monoclinic HfO2, Sr replacing Hf adjacent to F replacing O (Sr_Hf–F_O), q = 0, S = 1/2, 3-fold coordinated O site with a mean Hf–O distance of 2.08 Å, approximate C1 symmetry by PBEsol on HSE06 geometries (remark: this charge is never the stable one) => total net spin on fluorine atoms 0.00 electrons, total net spin on hafnium atoms -0.01 electrons, total net spin on oxygen atoms 1.00 electrons, total net spin on strontium atoms 0.02 electrons